1. dried non-crystalline SiO2 featuring exposed, strained Si sites and free OH groups at an areal density of 1.4 nm⁻², reaction RuO4 → RuO4* (with its Ru=O added across a bond of the surface's Si, which opens), lateral cell area 1.45 nm², under 10 Pa of gas: transition-state theory on r2SCAN+rVV10 (remark: this method missed its lab check on sticking probabilities; no saddle was found; one patch of a glass that a learned potential made; the product can fall back, so it assumes a further step that takes 1 s; the slab has a lower form) log10 of the net rate per site in s⁻¹, ignoring competing reactions (150 °C) -1.8, log10 of the net rate per site in s⁻¹, ignoring competing reactions (250 °C) -4.0, log10 of the net rate per site in s⁻¹, ignoring competing reactions (350 °C) -5.4, log10 of the net rate per site in s⁻¹, ignoring competing reactions (450 °C) -6.4
2. amorphous Si3N4 with 4.3 NH2 and 4.3 NH per nm², reaction NH2* + AcOH → OAc* + NH3 (AcOH = acetic acid), 1.16 nm² cell, gas at 10 Pa: transition-state theory on optB88-vdW//r2SCAN+rVV10 (remark: r2SCAN+rVV10 missed its lab check on sticking probabilities; an unconfirmed saddle; its edge-sharing tetrahedra may be unusually reactive; one patch of a glass that a learned potential made; the slab has a lower form; with estimated vibrations) log10 of the net rate per site in s⁻¹, ignoring competing reactions (150 °C) 1.4, log10 of the net rate per site in s⁻¹, ignoring competing reactions (250 °C) 1.0, log10 of the net rate per site in s⁻¹, ignoring competing reactions (350 °C) 0.8, log10 of the net rate per site in s⁻¹, ignoring competing reactions (450 °C) 0.6
3. amorphous Al2O3 surface bearing 7.2 OH groups per nm², reaction C6H4N3* + H2 → benzotriazole + H* at a full inhibitor layer of benzotriazole (bound by benzotriazole + OH* → C6H4N3* + H2O; 3.6 per nm²), lateral cell area 1.11 nm², under 10 Pa of gas: transition-state theory on r2SCAN+rVV10 (remark: this method missed its lab check on layers' densities and losses; includes a surface proton's move; one patch of a glass that a learned potential made; other bonds change too; the loss may only thin the layer; the slab has a lower form) log10 of the net rate per site in s⁻¹, ignoring competing reactions (150 °C) -16.0, log10 of the net rate per site in s⁻¹, ignoring competing reactions (250 °C) -12.1, log10 of the net rate per site in s⁻¹, ignoring competing reactions (350 °C) -9.7, log10 of the net rate per site in s⁻¹, ignoring competing reactions (450 °C) -8.1
4. pristine Ru(0001), reaction Ru(tmm)(CO)3 → Ru(tmm)(CO)2* + CO* (Ru(tmm)(CO)3 = tricarbonyl(trimethylenemethane)ruthenium), lateral cell area 1.01 nm², under 10 Pa of gas: transition-state theory on r2SCAN+rVV10 (remark: this method missed its lab check on sticking probabilities; an unconfirmed saddle; the adsorbed molecule has a nearly broken bond; the product can fall back, so it assumes a further step that takes 1 s; with estimated vibrations) log10 of the net rate per site in s⁻¹, ignoring competing reactions (150 °C) 0.5, log10 of the net rate per site in s⁻¹, ignoring competing reactions (250 °C) 0.6, log10 of the net rate per site in s⁻¹, ignoring competing reactions (350 °C) 0.6, log10 of the net rate per site in s⁻¹, ignoring competing reactions (450 °C) 0.6